YGa3 (P63/mmc, no. 194), (0001) slab, 9.0 Å film | PBEsol | surface energy σ: 1.2 J m-2
SrHfRu2Ge2 (Pmn21, no. 31), (100) slab, 4.4 Å film | PET-OMat-S (machine-learned potential) | surface energy σ: 0.9 J m-2
zinc-blende BP (F-43m, no. 216), (110) slab, 16.1 Å film | vdW-DF-C09 (remark: doubtful: it includes the strain energy of another functional's geometry) | surface energy σ: 2.4 J m-2
LiMoC2 (R-3m), (11-20) surface, 4.6 Å film | PET-OMat-S (machine-learned potential) | surface energy σ: 1.5 J m-2
LiNbO3-type ZnGeO3 (R3c, no. 161), (11-20) slab, 7.5 Å film | PBEsol | surface energy σ: 1.2 J m-2
LiAgF2 (I-42d, no. 122), (110) slab, 9.2 Å film | PBEsol (remark: doubtful: it includes the strain energy of another functional's geometry) | surface energy σ: 0.3 J m-2
theta-Al2O3 (C2/m, no. 12), (100) slab, 5.8 Å film | PBE | surface energy σ: 0.6 J m-2 [measured: Al2O3 (phase not stated): mean surface energy = 0.905 J/m² (face)]
B20 MnSi (P213, no. 198), (001) slab, 8.9 Å film | PBEsol (remark: doubtful: it includes the strain energy of another functional's geometry) | surface energy σ: 2.5 J m-2